DFT results

With AM05, we obtain for BaFeRhP2 [I-4m2, tetragonal] (remark: without LO-TO splitting) a highest zone-center phonon of 407 cm-1.

Calculations on TiSb2O6F2 [P-3, trigonal] with r2SCAN+D3(BJ) yield a volume of 15.3 Å³/atom.

Calculations on TiNi2Ga [P4/mmm, tetragonal] with GGA-PBEsol yield a bulk modulus of 171 GPa.

Calculations on Ta2V2CN3 [Pmm2, orthorhombic] with GGA-PBEsol yield a bulk modulus of 332 GPa.

With OFR2, we obtain for hexagonal vanadium disilicide (uniaxially strained by +2.4% along [11-20], zero transverse strain) a density of states within about 0.2 eV of the Fermi level of 0.555 states/eV per atom, an energy relative to the unstrained cell of 7.803 meV/atom and a uniaxial stress, positive in tension of 8.536 GPa.

Calculations on Cs2SnBrI3 [Immm, orthorhombic] with evGW@r2SCAN yield a theoretical smallest direct gap of 2.217 eV.

Calculations on MgZnIn4O8 [F-43m, cubic] (-1.5% [111] uniaxial strain) with HSE yield a theoretical band gap of 3.23 eV.

Calculations on Ca2SnTe3 [Immm, orthorhombic] (uniaxially strained by +2% along [010], zero transverse strain) with HSE yield a theoretical band gap of 1.55 eV.

With HSE, we obtain for Ba9Te2Se [C2/m] a formation energy of -0.96 eV/atom.

Calculations on ScTi2N3 [Immm, orthorhombic] with GGA-PBEsol yield a resistivity at 300 K of 15.7 μΩ cm.

With HSE, we obtain for Co3IrSb4Te4 [R3, rhombohedral] a volume of 20.6 Å³/atom.

With GGA-PBEsol, we obtain for Zr6Ga2Al [P-62m, hexagonal] a bulk modulus of 110 GPa.

Calculations on ScGeIO6 [P312, trigonal] (at the lattice parameters of ScPbIO6) with HISS yield a theoretical smallest direct gap of 4.405 eV.

Calculations on LiY2AuO2Te2 [P-4m2, tetragonal] (+2.4% [100] uniaxial strain) with GGA-PBEsol yield a lowest optical phonon at the zone centre (negative if imaginary) of 35.00 cm⁻¹.

Calculations on W2CuRh [Pmm2, orthorhombic] with r²SCAN yield a volume of 14.2 Å³/atom.

With GGA-PBEsol, we obtain for Ag2CuIn [F-43m, cubic] a lowest optical phonon at the zone centre (negative if imaginary) of 107.8 cm⁻¹.